1. Al2B2P3As (P3m1): DFT (LDA) (remark: without LO-TO splitting) top zone-centre optical mode 726 cm⁻¹
2. monoclinic AgHfNbO₅ (C2/c, monoclinic): DFT-PBEsol average of the 4 shortest interatomic distances from the Nb site 1.848 angstrom
3. AlB3Sb3As (Pm): DFT-r2SCAN D(E) averaged from about 0.4 eV below to about 0.4 eV above EF 0.080 states/eV per atom
4. O (P42/mnm): r2SCAN+D3(BJ)+SOC largest atomic spin magnetic moment 0.829 μB, magnitude of the largest atomic orbital magnetic moment 0.001 μB
5. trigonal HfSi₂C₃ (P3m1, trigonal): DFT-PBEsol (remark: doubtful) harmonic average of the effective mass of holes over crystal directions 2.052 m_0
6. hexagonal HfTi₂B₆ (P6/mmm, hexagonal): DFT-HSE06 atomic volume 8.9 Å³ per atom
7. cubic TiNi₃ (Pm-3m, cubic), in the TiIr₃ lattice: DFT (LDA) largest atomic spin magnetic moment 0.000 μB
8. NiAs-type NbS (P6₃/mmc, hexagonal), +2% [1-100] uniaxial strain, lateral dimensions fixed: DFT-HSE06 calculated band gap 0.00 eV
9. Mg3PCl3 (Pm-3m): DFT-PBEsol calculated direct band gap 2.314 eV
10. monoclinic W₂STeSe₂ (Cm, monoclinic): optB88-vdW harmonic average of the effective mass of holes over crystal directions 0.930 m_0, alloy formation enthalpy from the P3m1 parent compounds W₂STe₃ and W₂SSe₃ 2.335 meV atom⁻¹
11. tetragonal AgCuHgGeTe₄ (I-4, tetragonal): DFT (LDA) E_f -0.06 eV/atom
12. tetragonal Rh₄Pt (I4/m, tetragonal), in the Rh₄Ni lattice: r2SCAN+rVV10 D(E) averaged from about 0.2 eV below to about 0.2 eV above EF 1.209 states/eV per atom